Simulation summary

Formula; Symmetry; System; Functional; Remark; Result; measured
Si2GeSn; Cm; -3.6% uniaxial strain along [100]; DFT-LDA; -; "d_max from Ge to its first coordination shell 2.598 Å; mean ε_trans 0.920 %"; -
TaMo₅N₆; C2/m, monoclinic; pressure: 6 GPa; DFT (PBEsol); -; density of states within about 0.4 eV of the Fermi energy 0.424 states/eV per atom; -
MoSeTe; P6₃mc, hexagonal; -; PBE+D2; doubtful: it includes the strain energy of another functional's geometry; energy per atom referenced to the P-6m2 atomic arrangement -6.447 meV atom⁻¹; -
ordered Nb₀.₅Ta₀.₅SeTe; P-6m2, hexagonal; -; rev-vdW-DF2; -; "crystallographic density Dx 7.826 g/cc; mean nearest-neighbour distance 2.709 Å; unit-cell parameter a 3.528 Å; cell parameter along the c axis 13.53 Å; mean bond length between the Nb site and its 6 nearest neighbours 2.793 Å"; -
Pb₂SnTiO₆; P4mm, tetragonal; -; r2SCAN+rVV10; -; minimum optical phonon frequency ω_min at the Γ point (imaginary modes negative) 37.79 cm^-1; -
ordered Ga₀.₇₅Al₀.₂₅N; Amm2, orthorhombic; pressure: 1.5 GPa; HSE06@PBE; -; theoretical VBM–CBM gap 3.60 eV; Ga0.75Al0.25N (alloy, amorphous): optical gap = 4.1 eV (film, from transmission cutoff near 300 nm, UV-visible transmission)
Sr₂ZrSnO₆; P4mm, tetragonal; -; rigid-ion Morse (force field); -; atomic volume 14.0 Å³/atom; -
Cs₂ZrF₆; P-3m1, trigonal; -; GLLB-SC; doubtful; directionally averaged hole effective mass (harmonic mean) 2.165 m0; -
ZrTi₂NiSi₄; Pmm2, orthorhombic; -; DFT (PBEsol); -; "unit-cell parameter a 3.651 Å; b 7.143 Å; cell parameter along the c axis 4.459 Å; crystallographic density Dx 5.112 g/cc; mean nearest-neighbour distance 2.484 Å"; -
CoF3; R-3c; +1.8% shear strain between [11-20] and [0001]; DFT (PBE); -; "density of states within about 0.2 eV of the Fermi energy 0.859 states/eV per atom; spin polarization around the Fermi energy -58.17 %; highest spin moment of any atom 1.848 μ_B; total energy per atom referenced to zero strain 0.693 meV atom⁻¹; shear stress 1.012 GPa"; unstrained CoF3 (R-3c): ordered moment = 4.4 μB (for Co, 4.2 K)
ordered ZnS₀.₅Se₀.₅; P3m1, trigonal; pressure: 2 GPa; GW (G0W0 from PBE); -; theoretical minimum direct band gap 2.589 eV; -
ordered CuGa₀.₅Al₀.₅O₂; P-3m1, trigonal; -; revTPSS; -; effective mass of electrons 0.54 m0; -